First-principles data

When the GaZnFe2(110) surface [P4/mmm, no. 123] is calculated with r2SCAN, the E_surf is 1.7 J/m².
When FeRe3B4 [P-6m2, no. 187] is calculated with r2SCAN, the atomic volume is 10 Å3/atom.